Crystal  Space group  Case  Theory  Remark  Density of states within about 0.2 eV of the Fermi level [states/eV per atom]
Ce2Ru2Al  Cmce  (110) surface, 10.1 Å film  r²SCAN  doubtful: the cells may differ in a second way, such as a distortion that only some of them made, so their differences needn't come from the stated change  1.242